LaBiO2IBr (Imm2) was studied in GW (G0W0 from r²SCAN) (remark: doubtful: the result may have an error that comes from the set-up or the analysis), where its threshold energy for strong absorption (10 per micrometer) equals 4.088 eV.

AgSbO2 (No. 11) was studied in HSE06, where its calculated bandgap equals 2.40 eV.

Within r²SCAN+D4, La2Cu2Ga intermetallic (No. 127) is found to have an average volume per atom of 22.6 A^3/atom.

The (101) surface plane of Rh4Ni intermetallic (No. 139) (7.9 Å film) was studied in r2SCAN, where its work function Φ equals 4.47 eV.